Computed values

Formula & Symmetry & Case & Theory & Remark & Result \\
\hline
Ta3W4Mo & Pmm2 & - & DFT-PBEsol & - & elastic Debye temperature 302.8 K \\
MgLaGe$_{2}$ & P4/mmm, No. 123 & - & DFT-PBEsol & - & formation energy -0.52 eV/atom \\
Na$_{2}$In$_{4}$I$_{3}$Cl$_{3}$ & C2, No. 5 & - & DFT-PBEsol & - & formation energy -0.98 eV/atom \\
MgMn$_{4}$Se$_{2}$Te$_{3}$ & I-4m2, No. 119 & - & SevenNet-0 (machine-learned potential) & - & elastic constant C44 12.48 GPa; Poisson's ratio (Hill average) 0.386; longitudinal speed of sound in a polycrystal 3.621 km/s; transverse speed of sound in a polycrystal 1.561 km/s; elastic Debye temperature 169.1 K \\
Pb$_{2}$GeSi$_{7}$ & R3m, No. 160 & - & DFT (r2SCAN) & - & formation energy 0.26 eV/atom \\
SnTaNbO6 & Cm & - & SevenNet-l3i5 (machine-learned potential) & without LO-TO splitting & highest zone-center phonon frequency 796 cm-1 \\
ZrPt$_{3}$B & Pm-3m, No. 221 & - & DFT-PBEsol & - & volume 15.2 Å³/atom \\
LaAgMg$_{3}$In$_{2}$ & P-4m2, No. 115 & - & TM & - & formation energy -0.22 eV/atom \\
Na2H2I3Br & Fmm2 & - & MS1 & doubtful & hole mass (harmonic mean over directions) 0.739 m_e \\
TiW$_{5}$ & P-3m1, No. 164 & - & DFT-PBEsol & - & volume 15.5 Å³/atom \\
Zr$_{2}$Se & P6$_{3}$/mmc, No. 194 & +1.5% (11-20) biaxial strain & DFT (LDA) & without LO-TO splitting & highest zone-center phonon frequency 240 cm-1 \\
Li$_{2}$IrIn & F-43m, No. 216 & - & rSCAN & - & density of states within about 0.2 eV of the Fermi level 0.301 states/eV per atom; mean Fermi velocity 8.290 10⁵ m/s \\
CdCrSn & P4/nmm, No. 129 & - & hybrid DFT (HSE06) & - & net magnetic moment 0.00 μB/atom \\
BiInSe$_{3}$ & P2$_{1}$/m, No. 11 & - & DFT (LDA) & - & hole mass (harmonic mean over directions) 0.417 m_e \\
MgVSn & P4/nmm & at 4 GPa & DFT-PBEsol & - & volume 18.3 Å³/atom \\
V$_{2}$Ru$_{3}$Zn & P4/mmm, No. 123 & - & hybrid DFT (HSE06) & - & shear modulus (Hill average) 129.5 GPa; Young's modulus (Hill average) 329.9 GPa; elastic constant C11 435.9 GPa; elastic constant C12 176.1 GPa; elastic constant C13 153.6 GPa; elastic constant C33 362.1 GPa \\